With r2SCAN, we obtain for CaCr2Al20 (Fd-3m) a net magnetization of 0.10 T and a spin polarization at the Fermi level of 10 %.
Calculations on Au3Zn4 (Immm) with r2SCAN (remark: metallic, and in good metals electrons carry most of the heat) yield a B/G of 6.17, a longitudinal wave velocity of 3.39 km s⁻¹, a transverse elastic wave velocity v_t of 1.24 km s⁻¹, an average sound velocity of 1.41 km s⁻¹, a T_Debye of 168 K and a glass limit of κ_lat of 0.52 W/(m·K).
With r²SCAN+rVV10, we obtain for B2 Ba1 Se4 (Cccm) an enthalpy of formation of -0.85 eV/atom.
Calculations on Cu6As4S9 (P1) with r2SCAN yield a B/G of 2.21, a longitudinal wave velocity of 4.84 km s⁻¹, a transverse elastic wave velocity v_t of 2.57 km s⁻¹, an average sound velocity of 2.87 km s⁻¹, a T_Debye of 320 K and a glass limit of κ_lat of 0.78 W/(m·K).
Calculations on Rb2PuCl6 (P63mc) with r²SCAN+rVV10 yield a valence band effective density of states N_v at room temperature of 5.6e+20 cm^-3, a separation of the two highest valence bands in the VBM spin channel of 0.00 eV and an energy separation between the spin-up and spin-down valence-band maxima of 0.73 eV.
Calculations on Au1 Cu1 (Pmma) with r2SCAN yield a CIELAB lightness of 84, a redness (a*) of 1, a colour coordinate b* of 9 and a C*_ab of 9.
With r2SCAN, we obtain for Al2 Ca1 La1 (Amm2) a distance between nearest aluminum atoms of 2.67 angstrom, a minimum Ca–Al interatomic distance of 3.30 angstrom and a minimum La–Al interatomic distance of 3.30 angstrom.
With r²SCAN+U+rVV10, we obtain for Cl6 Mn1 Pb1 Sr1 (P-31c) a computed bandgap of 4.03 eV.
Calculations on Ti8Ge2Sb (C2/m) with r2SCAN yield a net spin moment of 0.00 μB per atom.
Calculations on Co2 O4 Pa1 (Imma) with r²SCAN+U shifted to the HSE06 gap yield a computed offset of the absorption onset above the band gap of 0.10 eV, a threshold energy for direct absorption of 10 per micrometer of 1.83 eV, an α_direct at λ = 589 nm of 29 per μm and an ideal solar conversion efficiency of a 0.5 micron thick PV cell without phonon-assisted absorption of 29.0 %.
Calculations on Fe5 Mn1 V6 (Immm) with r2SCAN yield a ρλ along the worst axis of 11.0 ×10⁻¹⁶ Ω m² and a spin polarisation of the current of 56 %.
Calculations on Ca2 O8 Se3 (P-1) with r2SCAN yield a second-order elastic constant C45 of 3.2 GPa, a second-order elastic constant C46 of -6.2 GPa and a second-order elastic constant C56 of -1.7 GPa.